First-principles data

| formula | system | theory | remark | C_Q (e²qQ/h) of ¹⁷O [MHz] |
|---|---|---|---|---|
| amorphous In2O3 | O atom (bonded to 3 In; 3.60 Å from the defect) at an O vacancy holding one H (charge +1; as H on metal; the missing O was bonded to 4 In; nearest metals In at 2.2 Å, In at 2.3 Å, In at 2.3 Å, In at 2.6 Å and In at 3.9 Å) | HSE06 on r2SCAN geometries | such values missed their lab check; a learned potential made the glass | 5.30 |